## Sc2AgSe [Cmcm]
r2SCAN results
remark: metallic, and in good metals electrons carry most of the heat
bulk-to-shear modulus ratio: 2.19
speed of longitudinal sound waves: 4.99 km s⁻¹
vt: 2.66 km s⁻¹
average sound velocity: 2.97 km s⁻¹
Debye temperature θD: 323 K
glass limit of κ_lat: 0.76 W/(m·K)

## Ba3Np2O7 [I4/mmm]
r2SCAN results
volume per atom: 18.3 Å³/atom

## Ba-Sr-Pd compound Ba3Sr2Pd3 [Cm]
r2SCAN results
ρλ figure of merit along the worst transport axis: 83.9 ×10⁻¹⁶ Ω m²

## La-Y-Mg compound LaYMg2 [Fm-3m]
r2SCAN results
remark: metallic, and in good metals electrons carry most of the heat
bulk-to-shear modulus ratio: 1.68
speed of longitudinal sound waves: 4.19 km s⁻¹
vt: 2.42 km s⁻¹
average sound velocity: 2.68 km s⁻¹
Debye temperature θD: 258 K
glass limit of κ_lat: 0.53 W/(m·K)